DFT results

DD-RSH-CAM run on cubic In4AsP3 in P-43m, #215, Ni interstitial, an ordered alloy (remark: a lower state may be missing; this method missed its lab check on levels) finished: zero-phonon energy for hole capture at a centre of charge +1 = 0.69 eV
r²SCAN with HSE06 band edges run on tetragonal BaTiO3 in P4mm, Ag on Ti's site (remark: the perfect host is probably unstable at 0 K) finished: zero-phonon energy for hole capture at a centre of charge -3 = 1.97 eV, Franck–Condon shift for hole capture at charge -3 = 0.77 eV, average phonon energy ⟨ħω⟩ for hole trapping at a defect of charge -3 = 76 meV, lower bound on the Huang–Rhys factor S for hole capture in charge state -3 = 10.2, classical NMP hole-capture barrier (initial charge state -3) = 0.47 eV, free-to-bound emission linewidth at 300 K (hole capture in charge state -3) = 0.60 eV
r²SCAN with HSE06 band edges run on cubic AlGa3P4 in P-43m, #215, Ti replacing Ga, an ordered alloy (remark: this method missed its lab check on levels) finished: zero-phonon line for electron capture in charge state +1 = 1.36 eV, relaxation energy for electron capture in charge state +1 = 0.12 eV, full width at half maximum of the emission band at 300 K for electron capture at charge +1 = 0.18 eV
HSE06 run on CuAu-ordered AlGaAs2, Nb replacing Ga, an ordered alloy finished: zero-phonon line for electron capture in charge state +1 = 1.34 eV, relaxation energy for electron capture in charge state +1 = 0.15 eV, mean energy of the phonons coupled to electron capture by a center of charge +1 = 33 meV, lower-bound Huang-Rhys factor for capture of an electron by the defect with charge +1 = 4.5, classical barrier for electron capture by multiphonon emission at a center of charge +1 = 2.43 eV, luminescence peak if a centre of charge +1 captures an electron radiatively = 1.20 eV
HSE06 run on MgZn3Se4 in P-43m, N on Se's site, an ordered alloy (remark: a lower state may be missing; a charge may not be stable; not checked against measurements) finished: zero-phonon line for electron capture in charge state 0 = 2.47 eV, relaxation energy for electron capture in charge state 0 = 1.94 eV, mean energy of the phonons coupled to electron capture by a center of charge 0 = 15 meV, lower-bound Huang-Rhys factor for capture of an electron by the defect with charge 0 = 129.6, classical barrier for electron capture by multiphonon emission at a center of charge 0 = 0.04 eV
HSE06 run on luzonite Ga3AlAs4 in P-43m, Ba on Al's site, an ordered alloy (remark: not checked against measurements) finished: zero-phonon line for electron capture in charge state 0 = 1.00 eV, relaxation energy for electron capture in charge state 0 = 0.35 eV, mean energy of the phonons coupled to electron capture by a center of charge 0 = 13 meV, lower-bound Huang-Rhys factor for capture of an electron by the defect with charge 0 = 25.9, classical barrier for electron capture by multiphonon emission at a center of charge 0 = 0.31 eV, luminescence peak if a centre of charge 0 captures an electron radiatively = 0.65 eV
r²SCAN with HSE06 band edges + a polaron self-interaction correction run on Al2MgO4 spinel in Fd-3m, #227, Er replacing Mg (remark: this method missed its lab check on levels) finished: zero-phonon energy for hole capture at a centre of charge 0 = 6.88 eV, Franck–Condon shift for hole capture at charge 0 = 1.38 eV, average phonon energy ⟨ħω⟩ for hole trapping at a defect of charge 0 = 74 meV, lower bound on the Huang–Rhys factor S for hole capture in charge state 0 = 18.6, classical NMP hole-capture barrier (initial charge state 0) = 5.50 eV, free-to-bound emission linewidth at 300 K (hole capture in charge state 0) = 0.80 eV
HSE06 run on zircon-type HfSiO4, Nb replacing Si (remark: this method missed its lab check on levels) finished: zero-phonon energy for hole capture at a centre of charge 0 = 4.82 eV, Franck–Condon shift for hole capture at charge 0 = 1.19 eV, average phonon energy ⟨ħω⟩ for hole trapping at a defect of charge 0 = 83 meV, lower bound on the Huang–Rhys factor S for hole capture in charge state 0 = 14.3, classical NMP hole-capture barrier (initial charge state 0) = 2.76 eV, photoluminescence peak energy for radiative recombination of a valence-band hole with the defect in charge state 0 = 3.63 eV
r²SCAN with HSE06 band edges run on monoclinic Al7ScN8 in Cm, #8, vanadium replacing Sc, an ordered alloy (remark: this method missed its lab check on levels) finished: zero-phonon energy for hole capture at a centre of charge 0 = 2.88 eV, Franck–Condon shift for hole capture at charge 0 = 0.67 eV, average phonon energy ⟨ħω⟩ for hole trapping at a defect of charge 0 = 88 meV, lower bound on the Huang–Rhys factor S for hole capture in charge state 0 = 7.6, classical NMP hole-capture barrier (initial charge state 0) = 1.83 eV, free-to-bound emission linewidth at 300 K (hole capture in charge state 0) = 0.59 eV
r²SCAN with HSE06 band edges run on sphalerite (ZnS), B replacing S finished: zero-phonon line for electron capture in charge state 0 = 1.73 eV, relaxation energy for electron capture in charge state 0 = 0.50 eV, mean energy of the phonons coupled to electron capture by a center of charge 0 = 34 meV, lower-bound Huang-Rhys factor for capture of an electron by the defect with charge 0 = 14.6, classical barrier for electron capture by multiphonon emission at a center of charge 0 = 0.74 eV, full width at half maximum of the emission band at 300 K for electron capture at charge 0 = 0.41 eV
HSE06 run on cubic Al8SbAs7 in F-43m, #216, Ni interstitial, an ordered alloy (remark: a lower state may be missing; this method missed its lab check on levels) finished: zero-phonon line for electron capture in charge state +1 = 0.94 eV, relaxation energy for electron capture in charge state +1 = 0.23 eV, luminescence peak if a centre of charge +1 captures an electron radiatively = 0.71 eV, full width at half maximum of the emission band at 300 K for electron capture at charge +1 = 0.28 eV
DD-RSH-CAM run on α-Ga2O3, Ce replacing Ga (remark: not checked against measurements) finished: zero-phonon energy for hole capture at a centre of charge 0 = 4.39 eV, Franck–Condon shift for hole capture at charge 0 = 1.17 eV, average phonon energy ⟨ħω⟩ for hole trapping at a defect of charge 0 = 77 meV, lower bound on the Huang–Rhys factor S for hole capture in charge state 0 = 15.2, classical NMP hole-capture barrier (initial charge state 0) = 2.23 eV, photoluminescence peak energy for radiative recombination of a valence-band hole with the defect in charge state 0 = 3.23 eV
DD-RSH-CAM run on C-type Sc2O3, Mo interstitial (remark: a lower state may be missing; a charge may not be stable; this method missed its lab check on levels) finished: zero-phonon energy for hole capture at a centre of charge +2 = 3.82 eV, Franck–Condon shift for hole capture at charge +2 = 0.96 eV, photoluminescence peak energy for radiative recombination of a valence-band hole with the defect in charge state +2 = 2.87 eV, free-to-bound emission linewidth at 300 K (hole capture in charge state +2) = 0.66 eV
DD-RSH-CAM run on α-GeSe in Pnma, #62, Pd replacing Ge finished: zero-phonon line for electron capture in charge state 0 = 0.79 eV, relaxation energy for electron capture in charge state 0 = 0.23 eV, mean energy of the phonons coupled to electron capture by a center of charge 0 = 20 meV, lower-bound Huang-Rhys factor for capture of an electron by the defect with charge 0 = 11.4, classical barrier for electron capture by multiphonon emission at a center of charge 0 = 0.34 eV, luminescence peak if a centre of charge 0 captures an electron radiatively = 0.56 eV
HSE06 run on tetragonal ZnMgSe2 in P-4m2, #115, Cr interstitial, an ordered alloy (remark: a lower state may be missing; this method missed its lab check on levels) finished: zero-phonon line for electron capture in charge state +2 = 2.05 eV, relaxation energy for electron capture in charge state +2 = 0.71 eV, luminescence peak if a centre of charge +2 captures an electron radiatively = 1.34 eV, full width at half maximum of the emission band at 300 K for electron capture at charge +2 = 0.46 eV
DD-RSH-CAM run on orthorhombic Si2CN4 in Aea2, #41, Cd replacing C finished: zero-phonon line for electron capture in charge state +1 = 4.70 eV, relaxation energy for electron capture in charge state +1 = 2.11 eV, luminescence peak if a centre of charge +1 captures an electron radiatively = 2.59 eV, full width at half maximum of the emission band at 300 K for electron capture at charge +1 = 0.88 eV